First-principles data

Ba$_3$In$_4$Ge$_2$ [C2/m] by HSE -> density of electronic states g(E) within roughly 0.4 eV on either side of the Fermi level 0.226 states/eV per atom
Ni$_2$ZnAl$_2$ [P4/mbm] by PET-OMat-S (machine-learned potential) -> C44 89.21 GPa, Poisson's ratio (Voigt–Reuss–Hill average) 0.294
SmZn$_2$Al$_2$ [I4/mmm] by SevenNet-l3i5 (machine-learned potential) (remark: not the ground state; without LO-TO splitting) -> highest-frequency Γ mode without LO–TO splitting 263 cm⁻¹
RbMgSb [P4/nmm], (100) face, 12.1 Å slab by WC -> E$_{vac}$ − E$_{VBM}$ 3.41 eV
ZrNiCuAl [P$\bar{6}$m2], (11$\bar{2}$0) face, 6.2 Å slab by GGA-PBEsol -> workfunction 4.46 eV
D022 NbPd$_3$, Zn dopant on a Pd site (site 2 of 2), substituted fraction x = 1/27 by r²SCAN+SOC (remark: doubtful: it includes the strain energy of another functional's geometry) -> substitution energy E$_{sub}$ 0.36 eV
Nb3TeI7 [P3m1] by r²SCAN+D3(BJ) -> computed energy band gap 0.63 eV
baddeleyite-type titanium(IV) oxide, Y dopant on a Ti site, 25% Y substitution by DFT-LDA -> computed widest DOS gap near the Fermi level E$_F$ 1.650 eV, computed gap between the highest occupied and lowest unoccupied levels 0.491 eV; vs lab value: undoped TiO2 (anatase, I41/amd): band gap 3.2 eV
Mg$_2$RuPt$_9$ [P4/mmm], Pd dopant on a Ru site, substituted fraction x = 1/4 by GGA-PBEsol -> density of electronic states g(E) within roughly 0.4 eV on either side of the Fermi level 0.941 states/eV per atom
TiWCu [P4/nmm], (100) face, 6.3 Å slab by vdW-DF (remark: doubtful: it includes the strain energy of another functional's geometry) -> E$_{surf}$ 2.70 J/m²
Pt$_2$NiAg [P4/mmm], (110) face, 5.8 Å slab by r²SCAN (remark: doubtful: it includes the strain energy of another functional's geometry) -> E$_{surf}$ 1.89 J/m²
Pd$_5$Au$_2$Cu [I4/mmm], Ag dopant on a Pd site (next to 4 Au and 8 Pd), substituted fraction x = 1/20 by r²SCAN+SOC -> density of electronic states g(E) within roughly 0.4 eV on either side of the Fermi level 0.900 states/eV per atom
AgSn$_5$ [Cmmm], (010) face, 7.3 Å slab by MS-B86bl -> workfunction 3.92 eV
Pt$_4$SSe$_7$ [P3m1], neutral Li at an interstitial site, 36-atom supercell, elemental reference states by HSE06+D3(BJ) (remark: doubtful: it includes the strain energy of another functional's geometry) -> ΔE$_f$ -1.16 eV
Cu$_2$HgGeS$_3$Te [Cm], Sb dopant on a Te site, substituted fraction x = 1/4 by r²SCAN -> unit-cell edge length a 8.073 Å, cell length b 7.972 Å, unit-cell parameter c 6.718 Å, mean distance between the dopant and its 4 nearest neighbours 2.591 Å, relative variation of the volume per atom 0.025 %
SrTiF$_5$ [C2/c], Zr dopant on a Ti site, substituted fraction x = 1/4 by r²SCANh -> computed widest DOS gap near the Fermi level E$_F$ 4.582 eV, computed gap between the highest occupied and lowest unoccupied levels 0.215 eV, total spin magnetic moment of the cell 4 Bohr magnetons, maximum local spin moment 1.114 Bohr magnetons